We ran DFT (r2SCAN) on rhombohedral AgAl4 (R-3m) (+2% strain along [11-20], no Poisson relaxation) and found that its density of states within about 0.2 eV of the Fermi energy is 0.298 states/eV per atom, its E_strain is 3.216 meV per atom and its σ (uniaxial, tension positive) is 3.068 GPa.
When Cr4Ru (I4/m) is calculated with hybrid DFT (HSE06), the density of states within about 0.2 eV of the Fermi energy is 0.725 states/eV per atom.
We ran DFT (PBEsol) on tetragonal Mo2IrRh (I4/mmm) and found that its density of states within about 0.2 eV of the Fermi energy is 0.517 states/eV per atom, its ⟨vF⟩ is 7.093 10⁵ m/s, its polycrystalline shear modulus in the Voigt-Reuss-Hill approximation is 179.9 GPa, its Young's modulus (Voigt–Reuss–Hill average) is 454.4 GPa, its elastic stiffness coefficient c11 is 458.4 GPa and its elastic stiffness coefficient c12 is 273.0 GPa.
When hexagonal W2N (ditungsten nitride) (P63/mmc) is calculated with hybrid DFT (HSE06), the density of states within about 0.2 eV of the Fermi energy is 0.389 states/eV per atom.
When cubic NbRhCu4 (F-43m) (at 9 GPa) is calculated with HSE12, the density of states within about 0.2 eV of the Fermi energy is 0.100 states/eV per atom.
When orthorhombic Sc2Pd2ZnAu (Amm2) is calculated with hybrid DFT (HSE06), the density of states within about 0.2 eV of the Fermi energy is 0.381 states/eV per atom.
We ran MVS on rhombohedral CaPd2Sn (R-3m) (ε_[1-100] = +3%, uniaxial) and found that its density of states within about 0.2 eV of the Fermi energy is 0.482 states/eV per atom and its ⟨vF⟩ is 7.341 10⁵ m/s.
When tetragonal V3Al (P4/mmm) is calculated with DFT (PBEsol), the density of states within about 0.2 eV of the Fermi energy is 0.725 states/eV per atom and the ⟨vF⟩ is 2.840 10⁵ m/s.
We ran DFT (r2SCAN) on cubic TiN (titanium nitride) (Pm-3m) (remark: doubtful: two programs disagree under PBEsol) and found that its density of states within about 0.2 eV of the Fermi energy is 0.514 states/eV per atom.
We ran DFT (PBEsol) on La2C (P-3m1) and found that its density of states within about 0.2 eV of the Fermi energy is 0.695 states/eV per atom, its ⟨vF⟩ is 3.569 10⁵ m/s, its direction-averaged Drude plasma frequency is 3.221 eV, its in-plane Drude plasma frequency is 3.377 eV, its intraband plasma energy for polarisation parallel to the c axis is 2.884 eV and its bulk resistivity × MFP, directional mean is 21.10 10⁻¹⁶ Ω m².
When cubic Fe3PdC (Pm-3m) is calculated with optB86b-vdW+SOC, the density of states within about 0.2 eV of the Fermi energy is 1.181 states/eV per atom, the max. atomic spin moment ms is 2.283 μ_B and the magnitude of the largest atomic orbital magnetic moment is 0.058 μ_B.
We ran LAK on rhombohedral Ti2Se3 (R-3c) ((0001)-plane biaxial strain: +1%, cell clamped out of plane) and found that its density of states within about 0.2 eV of the Fermi energy is 0.443 states/eV per atom.
When orthorhombic Cu3Ni3Sn2 (Fmmm) (biaxially strained by -3% in the (100) plane) is calculated with HISS+SOC, the density of states within about 0.2 eV of the Fermi energy is 0.352 states/eV per atom, the E_strain is 4.090 meV per atom and the average in-plane stress (tensile positive) is -1.577 GPa.
When hexagonal TiCoGe (P-62m) (ε_[11-20] = -2.4%, uniaxial) is calculated with DFT (PBEsol), the density of states within about 0.2 eV of the Fermi energy is 0.766 states/eV per atom, the max. atomic spin moment ms is 0.000 μ_B, the E_strain is 5.271 meV per atom and the σ (uniaxial, tension positive) is -5.428 GPa.
When NbWAl (I4mm) (on the lattice of VWAl) is calculated with AM05, the density of states within about 0.2 eV of the Fermi energy is 0.549 states/eV per atom and the ⟨vF⟩ is 4.089 10⁵ m/s.
We ran DFT (LDA) on tetragonal Sr2Ca (I4/mmm) (remark: doubtful: the average over energy may be far from the value at the Fermi level itself, and can even change the other way) and found that its density of states within about 0.2 eV of the Fermi energy is 1.175 states/eV per atom.
When tetragonal BaAlAgGe2 (I-4m2) (at the lattice parameters of BaMgAgGe2) is calculated with DFT (PBEsol), the density of states within about 0.2 eV of the Fermi energy is 0.442 states/eV per atom, the direction-averaged Drude plasma frequency is 3.249 eV, the in-plane Drude plasma frequency is 3.202 eV, the intraband plasma energy for polarisation parallel to the c axis is 3.342 eV, the bulk resistivity × MFP, directional mean is 22.41 10⁻¹⁶ Ω m² and the ρλ figure of merit for basal-plane transport is 23.47 10⁻¹⁶ Ω m².
We ran HSEsol on tetragonal Mg2Sc2Au2AgZn (P-4m2) and found that its density of states within about 0.2 eV of the Fermi energy is 0.446 states/eV per atom.
We ran DFT (PBEsol) on tetragonal PtCuIn4 (I422) (remark: doubtful) and found that its density of states within about 0.2 eV of the Fermi energy is 0.371 states/eV per atom.
We ran rev-vdW-DF2 on tetragonal Fe5Ni (P4/mmm) (ε_[001] = +1.5%, uniaxial) (remark: not the ground state) and found that its density of states within about 0.2 eV of the Fermi energy is 0.875 states/eV per atom, its spin polarization around the Fermi energy is -23.13 % and its max. atomic spin moment ms is 2.429 μ_B.
When tetragonal TaNi (P4/nmm) (biaxially strained by +1.5% in the (001) plane) is calculated with hybrid DFT (HSE06), the density of states within about 0.2 eV of the Fermi energy is 0.412 states/eV per atom, the ⟨vF⟩ is 5.578 10⁵ m/s, the E_strain is 6.997 meV per atom and the average in-plane stress (tensile positive) is 5.175 GPa.
We ran AM05 on trigonal Y3GeTe2 (P-3m1) and found that its density of states within about 0.2 eV of the Fermi energy is 0.331 states/eV per atom.
We ran OFR2 on Y2RuZn (P4/mmm) and found that its density of states within about 0.2 eV of the Fermi energy is 0.672 states/eV per atom.
We ran DFT (r2SCAN) on trigonal Sc2S (P-3m1) and found that its density of states within about 0.2 eV of the Fermi energy is 1.002 states/eV per atom, its ⟨vF⟩ is 2.328 10⁵ m/s, its direction-averaged Drude plasma frequency is 2.951 eV, its in-plane Drude plasma frequency is 2.850 eV, its intraband plasma energy for polarisation parallel to the c axis is 3.145 eV and its bulk resistivity × MFP, directional mean is 15.93 10⁻¹⁶ Ω m².
When orthorhombic Al2In2N2PAs (Pmm2) ((100)-plane biaxial strain: +2%, cell clamped out of plane) is calculated with DFT (LDA), the density of states within about 0.2 eV of the Fermi energy is 0.168 states/eV per atom.
We ran rMS-RPBEl on cubic perovskite BaNbO3 (Pm-3m) and found that its density of states within about 0.2 eV of the Fermi energy is 0.253 states/eV per atom.
We ran hybrid DFT (HSE06) on tetragonal TiAuZn2 (P4/mmm) and found that its density of states within about 0.2 eV of the Fermi energy is 0.629 states/eV per atom, its ⟨vF⟩ is 5.042 10⁵ m/s, its polycrystalline shear modulus in the Voigt-Reuss-Hill approximation is 42.71 GPa, its Young's modulus (Voigt–Reuss–Hill average) is 114.5 GPa, its elastic stiffness coefficient c11 is 153.5 GPa and its elastic stiffness coefficient c12 is 122.8 GPa.
When cubic YAu2Al (Fm-3m) (at the lattice parameters of ZrAu2Al) is calculated with DFT (PBEsol), the density of states within about 0.2 eV of the Fermi energy is 0.400 states/eV per atom and the ⟨vF⟩ is 7.933 10⁵ m/s.
When tetragonal Sc2CoAg (P4/mmm) is calculated with DFT (r2SCAN), the density of states within about 0.2 eV of the Fermi energy is 0.595 states/eV per atom, the ⟨vF⟩ is 4.742 10⁵ m/s, the spin polarization around the Fermi energy is 18.99 % and the max. atomic spin moment ms is 1.381 μ_B.
When tetragonal ZrZnSn2 (P4/mmm) (at the lattice parameters of ZrZnAl2) is calculated with optB88-vdW, the density of states within about 0.2 eV of the Fermi energy is 0.461 states/eV per atom and the ⟨vF⟩ is 6.991 10⁵ m/s.
When tetragonal TiCu3In2 (P4/mmm) is calculated with AM05, the density of states within about 0.2 eV of the Fermi energy is 0.489 states/eV per atom, the spin polarization around the Fermi energy is 2.91 % and the max. atomic spin moment ms is 0.484 μ_B.
When orthorhombic V2Nb2CN3 (Pmm2) is calculated with hybrid DFT (HSE06), the density of states within about 0.2 eV of the Fermi energy is 0.400 states/eV per atom.